KInBr3 (P-3), Se on Br's site, site 6g at 0.09 0.39 0.12 by r2SCAN+rVV10 with HSE06 band edges -> N$_{unpaired}$ (q = +3) 0.00, N$_{unpaired}$ (q = +2) 1, N$_{unpaired}$ (q = +1) 0.00, N$_{unpaired}$ (q = 0) 1, N$_{unpaired}$ (q = -1) 0.00